DFT results

With SCAN, we obtain for Ruddlesden–Popper Li2SrNb2O7 (I4/mmm, tetragonal) a mean electron mass of 0.44 m_e.
Calculations on Ba3Ga2O6 (I4/mmm, tetragonal) (5 GPa) with SCAN yield a mean electron mass of 0.40 m_e.
Calculations on cubic perovskite SrSiO3 ((001) biaxial strain, ε = -1%) with rSCAN yield a mean electron mass of 0.34 m_e.
Calculations on CaPAsO6 (P312, trigonal) (constrained to the CaSbAsO6 lattice) with vdW-DF yield a mean electron mass of 0.46 m_e.